Q: What does r²SCAN ΔSCF on r²SCAN+rVV10 geometries give for a surface Ga atom (bonded to 3 As, and to O of the adsorbate; 0.5 Å below the adsorbate-free surface's top heavy atom) beside reacted H2O2 (split into H2O (on Ga) and O (on As and Ga)) on pristine GaAs (110) facet (coverage 0.74 × 10¹⁴ cm⁻²) (remark: its lab check passed, but had no case like this; other products may be lower)?
A: The Ga 2p3/2 binding energy shift relative to the substrate peak is 0.10 eV, the Ga 2p3/2 initial-state shift vs. the substrate line is -0.24 eV and the final-state (screening) contribution to the Ga 2p3/2 binding energy shift from the substrate line is 0.34 eV.